At the r2SCAN+rVV10 level, Ta(110) on MgTiO3(10−14) (ilmenite structure) shows a spacing of 1.41 Å. At the r2SCAN meta-GGA level, TiAl2 on an AlN(10-10) substrate shows an interface energy of 2.14 J/m². According to r2SCAN+rVV10, GdVO4(100)/YPO4(100) has a work of separation of 1.70 J/m², a shortest distance across of 2.27 Å and an interface dipole of 0.00 eV. At the r2SCAN meta-GGA level, SrSi on a Si(111) substrate, with interfacial Li shows an interface energy of 0.23 J/m². At the r2SCAN meta-GGA level, CoSi2 on a Si(110) substrate, with interfacial O shows an interface energy of -0.03 J/m². According to r2SCAN with HSE06 band edges, V3Si on a Si(110) substrate, with interfacial P (remark: this method failed its lab check) has an electron barrier of 0.38 eV and a hole barrier of 0.74 eV. According to r2SCAN with HSE06 band edges, largely disordered AlCd on amorphous ZrO2 (remark: a learned potential made the glass; doubtful) has a hole barrier of 4.307 eV. According to r2SCAN meta-GGA, the largely disordered Pb3Ti–a-ZrO2 interface (remark: a learned potential made the glass) has a work function of the parted electrode of 3.680 eV and a unrelaxed work of separation of 1.176 J/m².